DFT results

- CuAgSiSSe2 in P21: HSE06 energy of mixing ΔE_mix (reference states: Cu2SiSSe2 and Ag2SiSSe2, both in space group Cmc21) 3.553 meV/atom
- triclinic CuAg3Si2S2Se4 in P1: PBEsol energy of mixing ΔE_mix (reference states: Cu2SiSSe2 and Ag2SiSSe2, both in space group Cmc21) 6.233 meV/atom, directional harmonic mean hole mass ⟨1/m_h*⟩⁻¹ 0.773 m₀